Simulation summary

## In$_3$AlGeSiAs$_4$ (No. 8), vacant In site
r2SCAN+rVV10, against HSE06's band edges results
depth of the defect's deepest level from the nearer band edge: 0.44 eV